Computed values

ordered ZnSe0.5Te0.5 (P3m1) / B3PW91 / calculated bandgap energy 1.68 eV; vs measured: ZnSe0.5Te0.5 (alloy, F-43m): band gap 2.3 eV
L12 ScGa3, on the lattice of ScAl3 / revPBE / electronic DOS in a window of about ±0.2 eV centered on the Fermi energy 0.463 states/eV per atom / average electron speed at the Fermi level 5.963 10⁵ m/s
ZrGeSi2O8 (C2/m), +0.8% biaxial strain in the (001) plane / rigid-ion Morse (force field) / V/N 9.7 Å³/atom
CuAu-ordered GaP0.5As0.5 (P-4m2) / DFT-PBEsol / V/N 21.3 Å³/atom
FeMn2CSn (P4/mmm) / DFT-PBE / unit-cell parameter a 3.876 angstrom / unit cell dimension c 3.896 angstrom / mass density 8.411 g/cm^3 / average distance from each atom to its closest neighbor 2.101 angstrom / shortest Fe–X distance (X in the first shell) 1.948 angstrom / longest Fe–neighbour distance in the first coordination sphere 1.948 angstrom
LaScSi2O7 (C2), +2.4% biaxial strain in the (010) plane / DFT-r2SCAN / unit-cell parameter a 7.108 angstrom / lattice constant b 8.591 angstrom / unit cell dimension c 4.788 angstrom / mass density 4.064 g/cm^3 / average distance from each atom to its closest neighbor 1.745 angstrom / shortest O–X distance (X in the first shell) 1.623 angstrom
ordered MoS0.25SeTe0.75 (P3m1) / PBE+D3(BJ) / unit-cell parameter a 3.341 angstrom / unit cell dimension c 26.02 angstrom / mass density 7.355 g/cm^3 / average distance from each atom to its closest neighbor 2.559 angstrom / shortest S–X distance (X in the first shell) 2.426 angstrom / longest S–neighbour distance in the first coordination sphere 2.426 angstrom
ordered Ga0.5Al0.5As0.5Sb0.5 (Pmm2) / SevenNet-0 (machine-learned potential) / lowest optical phonon frequency at Γ (imaginary shown as negative) 78.44 cm-1
Cr4ZnSnC2 (P-6m2) / DFT-PBEsol / V/N 11.6 Å³/atom
GeSi3O8 (R3m) / rigid-ion Morse (force field) / V/N 17.9 Å³/atom
Ti2Pd3AlBr2 (I-4m2), on the lattice of Ti2Pd3AlI2 / PBE+D3(BJ) / net spin moment 0.19 Bohr magnetons per atom
MgLiSn (F-43m) / PBE+D3(BJ) / B0 36 GPa
Cu2ReBr6, isolated sheet / DFT-PBE / net spin moment 0.33 Bohr magnetons per atom
ordered Al0.5In0.5As (P3m1) / MACE-MPA-0 (machine-learned potential) / V/N 24.6 Å³/atom
TiSiC2 (P3m1) / SevenNet-0 (machine-learned potential) / elastic constant C44 28.31 GPa / Poisson's ratio (Hill) 0.390 / polycrystalline longitudinal sound velocity 8.967 km/s / shear sound speed (polycrystalline) 3.808 km/s / Debye characteristic temperature from elastic data 564.6 K
ordered Sn1.5Si1.5C (P3m1) / DFT (LDA) / V/N 21.0 Å³/atom